{"formula": "aqueous [As(C3H2O4)(OH)2]⁻", "case": "seesaw, singlet, ligand bound by 2 carboxyl O; ligand, in any protonation state: malonate", "xc": "ωB97M-V/SMD//B3LYP-D4 with no outer waters", "smallest As–O_carboxyl WBI": 0.14, "largest arsenic–carboxyl oxygen Wiberg bond order": 0.59, "minimum As–OH Wiberg bond order": 0.80, "highest Wiberg bond index (WBI) between As and a hydroxide ligand": 0.82}